DFT results

We ran DFT (r2SCAN) on Zr2SbS (R3m) and found that its NN Zr–S separation is 2.57 Å and its NN Zr–Sb separation is 2.95 Å.